Simulation summary

r²SCAN+U gives Sr2ScV2O9 (P21/m) a shear elastic modulus of 36 GPa and a Young's modulus (Y) of 92 GPa.

r²SCAN predicts that Al7C8Nb15SiV (P3m1) has a shear elastic modulus of 120 GPa and a Young's modulus (Y) of 296 GPa.

r²SCAN gives Au3LuO6 (P-3m1) a shear elastic modulus of 25 GPa and a Young's modulus (Y) of 64 GPa.

r²SCAN gives natisite-type GeLi2O5Ti a shear elastic modulus of 57 GPa and a Young's modulus (Y) of 144 GPa.

r²SCAN+rVV10 gives MnVW4Se12 (P1) a shear elastic modulus of 28 GPa and a Young's modulus (Y) of 69 GPa.

r²SCAN gives Pd2TiZn (Fm-3m) a shear elastic modulus of 35 GPa and a Young's modulus (Y) of 97 GPa.

r²SCAN gives FeGa5Sc (P4/mmm) a shear elastic modulus of 55 GPa and a Young's modulus (Y) of 137 GPa.

r²SCAN predicts that AlGaRu (I4mm) has a shear elastic modulus of 127 GPa and a Young's modulus (Y) of 310 GPa.

PBEsol gives Ba4CaGe2 (C2/c) a shear elastic modulus of 11 GPa and a Young's modulus (Y) of 26 GPa.

r²SCAN gives Mg2O8Pt3 (P4332) a shear elastic modulus of 41 GPa and a Young's modulus (Y) of 111 GPa.

r²SCAN+rVV10 predicts that BiLiPt (P63/mmc) has a shear elastic modulus of 13 GPa and a Young's modulus (Y) of 36 GPa.

r²SCAN gives BLaPt4 (P6/mmm) a shear elastic modulus of 70 GPa and a Young's modulus (Y) of 188 GPa.

r²SCAN gives O7P2V (C2/c) a shear elastic modulus of 39 GPa and a Young's modulus (Y) of 84 GPa.

r²SCAN predicts that CsF4Sc (P-62m) has a shear elastic modulus of 15 GPa and a Young's modulus (Y) of 38 GPa.

r²SCAN+rVV10 gives NiGa2S4 (P-3m1) a shear elastic modulus of 27 GPa and a Young's modulus (Y) of 68 GPa.

r²SCAN+rVV10 predicts that Sr3As4Te4 (Pmn21) has a shear elastic modulus of 14.6 GPa and a Young's modulus (Y) of 37.9 GPa.

r²SCAN gives MoO6Te (P21/c) a shear elastic modulus of 85 GPa and a Young's modulus (Y) of 189 GPa.

PBEsol predicts that PdSn2 (Fm-3m) has a shear elastic modulus of 23 GPa and a Young's modulus (Y) of 64 GPa.

r²SCAN predicts that CoTe2 (Pbcn) has a shear elastic modulus of 47 GPa and a Young's modulus (Y) of 117 GPa.

r²SCAN+rVV10 predicts that FSiSr (R-3m) has a shear elastic modulus of 43 GPa and a Young's modulus (Y) of 106 GPa.

r²SCAN+U gives AuGe7O48V16 (P1) a shear elastic modulus of 81 GPa and a Young's modulus (Y) of 211 GPa.

r²SCAN gives orthorhombic perovskite GaHoO3 a shear elastic modulus of 96 GPa and a Young's modulus (Y) of 250 GPa.

r²SCAN predicts that half-Heusler MgNiSb (F-43m) has a shear elastic modulus of 49 GPa and a Young's modulus (Y) of 126 GPa.

r²SCAN+rVV10 predicts that HfTi3O8 (Cm) has a shear elastic modulus of 61 GPa and a Young's modulus (Y) of 165 GPa.

LDA gives Ni9Sn4Te8 (P63/mmc) a shear elastic modulus of 44 GPa and a Young's modulus (Y) of 113 GPa.

r²SCAN gives Mg3Mn2N10Ti5 (Cm) a shear elastic modulus of 169 GPa and a Young's modulus (Y) of 408 GPa.

r²SCAN+D4 predicts that BiPtTe (P21/m) has a shear elastic modulus of 19 GPa and a Young's modulus (Y) of 51 GPa.

r²SCAN+rVV10 gives FLaTe (P63/mmc) a shear elastic modulus of 42 GPa and a Young's modulus (Y) of 107 GPa.

r²SCAN predicts that Al8NiY2 (P4/mmm) has a shear elastic modulus of 72 GPa and a Young's modulus (Y) of 170 GPa.

r²SCAN+rVV10 gives N17Ti16 (P-6m2) a shear elastic modulus of 197 GPa and a Young's modulus (Y) of 483 GPa.

r²SCAN gives F2ORu (Cmmm) a shear elastic modulus of 37 GPa and a Young's modulus (Y) of 94 GPa.

r²SCAN gives Hf2NSn MAX phase (P63/mmc) a shear elastic modulus of 83 GPa and a Young's modulus (Y) of 213 GPa.